First-principles data

r2SCAN+rVV10 run on amorphous HfO2 surface bearing 6.7 OH groups per nm², reaction HfCl4 → HfCl3* + Cl* at a full inhibitor layer of 1,2-ethanedithiol (bound by ethanedithiol + OH* → C2H5S2* + H2O; 3.3 per nm²), less one molecule per cell,, supercell area of 1.19 nm² (remark: not checked against measurements; one patch of a glass that a learned potential made; the inhibitors move aside, over an unknown barrier; the top may be a constrained point on the way into the layer) finished: transition-state energy relative to the separated reactants = -0.82 eV, ΔETS = ETS(with inhibitor) − ETS(without inhibitor), best site on each surface = 1.46 eV
transition-state theory on ωB97M-V//r2SCAN+rVV10 run on a-SiO2 at 4.1 OH nm⁻² with surface-bound O-MoH(C5H5)2* from the Cp2MoH2 + O-H* step with H2 elimination, reaction MoH(C5H5)2* + H2 → MoH2(C5H5)2* + H* (with that H on an atom that held the fragment, and then MoC10H12 leaves to the gas), A = 1.45 nm², P = 10 Pa (remark: not checked against measurements; an approximate top, which may be no true saddle; one patch of a glass that a learned potential made; the precursor's own reaction is doubtful; the slab has a lower form) finished: Arrhenius activation energy of the surface reaction starting from the adsorbed state at 250 °C = 1.26 eV, log10 of the surface reaction rate constant relative to the adsorbed state, k in s⁻¹, T = 250 °C = -0.5, base-10 logarithm of the reverse rate coefficient in s⁻¹ at 250 °C = 1.0, log10 of the reaction probability per impingement at T = 250 °C = -13.2
transition-state theory on r2SCAN+rVV10 run on H/O/TiN(111) with a full O layer on the next-layer N sites and an H:O ratio of 1:3, H sitting on O, dicarbonyl(cyclopentadienyl)cobalt adsorbed, supercell area of 0.93 nm² (remark: not checked against measurements) finished: Arrhenius activation energy of molecular desorption at 250 °C = 0.86 eV, log10 of the prefactor of molecular desorption in s⁻¹ at 250 °C = 17.7, lg(k_des/s⁻¹), molecular desorption, T = 150 °C = 7.4, lg(k_des/s⁻¹), molecular desorption, T = 250 °C = 9.4, lg(k_des/s⁻¹), molecular desorption, T = 350 °C = 10.7, lg(k_des/s⁻¹), molecular desorption, T = 450 °C = 11.6